{"compound": "orthorhombic FePt", "space_group": "Pmma, no. 51", "method": "HISS", "computed energy band gap [eV]": 0.00, "measured": "FePt (P4/mmm): band gap = 0 eV (metallic, no gap)"}
{"compound": "HfTiCu", "space_group": "I4mm", "system": "(110) surface, 6.4 Å film", "method": "AM05", "computed energy band gap [eV]": 0.00}